Task: estimate the hybrid DFT (HSE06) result for Fr2KTaTe4 in I-42m.
Answer: calculated band-gap energy 2.11 eV

Q: What does DFT (r2SCAN) give for Sc3HfZr4N8 in R-3m?
A: The shear modulus is 176 GPa, the Young's modulus is 427 GPa, the Poisson's ratio (μ) is 0.21, the theoretical density is 7.00 g/cc, the bulk modulus is 246 GPa and the universal anisotropy index A^U is 0.05.

Q: What does DFT (r2SCAN) give for NdRh2B2C in I4/mmm?
A: The V_zz(Rh) is 12.7 ×10²¹ V/m², the electric field gradient asymmetry η at the rhodium nucleus is 0.00, the V_zz(B) is -1.49 ×10²¹ V/m², the electric field gradient asymmetry η at the boron nucleus is 0.00, the absolute value of eQV_zz/h at the boron nucleus is 1.46 MHz and the highest NQR transition frequency for B is 0.731 MHz.

Q: What does r2SCAN+U give for Na2CeCuF8 in P-1?
A: The enthalpy of formation is -3.14 eV/atom.

Q: What does DFT (r2SCAN) give for Mg12IrIn6 in R-3?
A: The ρλ figure of merit along the worst transport axis is 22.1 ×10⁻¹⁶ Ω m².

Task: estimate the DFT (r2SCAN) result for InGeSbO6 in P4_2nm.
Answer: bulk/shear modulus ratio 2.05, speed of sound (longitudinal) 7.24 km s⁻¹, transverse sound velocity 3.94 km s⁻¹, mean sound speed 4.39 km s⁻¹, Debye temperature 585 K and glass limit of κ_lat 1.7 W/m·K

Q: What does r2SCAN shifted to the HSE06 gap give for monazite lanthanum phosphate?
A: The direct-transition absorption onset at α = 1 × 10⁴ cm⁻¹ is 7.69 eV, the calculated absorption onset relative to the band gap is 0.20 eV, the direct-transition absorption onset at α = 10 × 10⁴ cm⁻¹ is 7.89 eV, the direct optical absorption coefficient α at λ = 589 nm is 0.00 per μm and the η_max of an ideal 0.5 μm thick solar cell (direct transitions only) is 0.0 %.

Q: What does DFT (r2SCAN) give for PtB in P-3m1?
A: The D(E_F) is 0.083 per eV per atom.

Task: estimate the DFT (r2SCAN) result for Zr2CTe in R3m.
Answer: distance between the nearest zirconium and carbon atoms 2.33 Å and distance between the nearest zirconium and tellurium atoms 2.95 Å

Task: estimate the DFT (r2SCAN) result for MnAl6Si2 in P-62m.
Answer: V_zz(Mn) 4.55 ×10²¹ V/m², electric field gradient asymmetry η at the manganese nucleus 0.03, absolute value of eQV_zz/h at the manganese nucleus 36.3 MHz, highest NQR transition frequency for Mn 10.9 MHz, V_zz(Si) 2.18 ×10²¹ V/m² and electric field gradient asymmetry η at the silicon nucleus 0.03

Q: What does DFT (r2SCAN) give for Sc6CoZn3 in P21/m?
A: The saturation magnetic polarisation J_s is 0.041 T and the spin polarization at the Fermi level is 34 %.

Q: What does r2SCAN+rVV10 give for NpSeBr9 in P2_1/m?
A: The saturation magnetic polarisation J_s is 0.064 T.

Task: estimate the r2SCAN+rVV10 result for Cs6HF5 in C2/m.
Answer: calculated band-gap energy 3.74 eV

Task: estimate the DFT (r2SCAN) result for Cs2HfMo3O12 in C2/c.
Answer: elastic stiffness constant C46 -2.7 GPa

Task: estimate the DFT (r2SCAN) result for Gd3Zn11 in Immm.
Answer: absorptive part of the interband relative permittivity at 3 eV 12 and absorptive part of the interband relative permittivity at 5 eV 7.5

Q: What does DFT (r2SCAN) give for LaRhPdAu in Pmmm?
A: The reflectivity (450 nm) is 49 %, the reflectivity (550 nm) is 50 %, the reflectivity (633 nm) is 52 % and the reflectivity (650 nm) is 51 %.

Q: What does GW (G₀W₀@r2SCAN) give for HfB2O5 in P2_1/c?
A: The calculated minimum direct energy gap is 7.31 eV, the renormalisation factor Z at the valence-band maximum is 0.80, the quasiparticle weight at the conduction band minimum is 0.83, the bandgap calculated with spin–orbit coupling (SOC) is 7.18 eV and the calculated E_g^dir (with SOC) is 7.30 eV.

Q: What does r2SCAN+U give for KV4(P4O13)(PO4)(P2O7) in P-1?
A: The Bader volume averaged over K sites is 21.6 Å³, the Bader volume averaged over V sites is 8.0 Å³, the Bader volume averaged over P sites is 2.8 Å³ and the Bader volume averaged over O sites is 15.2 Å³.

Q: What does r2SCAN+U give for SrCrF5 in P2_12_12_1?
A: The hole mass along the b-axis is 9.2 mₑ.

Q: What does DFT (r2SCAN) give for Li3Cu4F12 in Im-3?
A: The net magnetic moment μ is 0.26 Bohr magnetons per atom.

Q: What does DFT (r2SCAN) give for BaMgH4 in Cmcm?
A: The elastic stiffness constant C44 is 18.2 GPa, the elastic stiffness constant C55 is 52.1 GPa and the elastic stiffness constant C66 is 25.0 GPa.

Task: estimate the r2SCAN+rVV10 result for C15H16INO in P-1.
Answer: occupation n_2p per C atom 2.8, C 2p-band center vs. VBM (occupied states) -5.44 eV, occupation n_1s per H atom 0.7, H 1s-band center vs. VBM (occupied states) -6.10 eV, occupation n_2p per O atom 4.1 and O 2p-band center vs. VBM (occupied states) -4.96 eV

Q: What does DFT (r2SCAN) give for Sc5CuAg4 in P4/mmm?
A: The partial DOS of Sc 3d states at E_F per eV and Sc atom is 0.88, the partial DOS of Cu 3d states at E_F per eV and Cu atom is 0.11 and the partial DOS of Ag 4d states at E_F per eV and Ag atom is 0.062.

Task: estimate the DFT (r2SCAN) result for RhAu3Zn4 in P4/mmm.
Answer: L* value 87, color coordinate a* 0.00, CIELAB b* 11 and chroma in the CIE L*a*b* colour space 11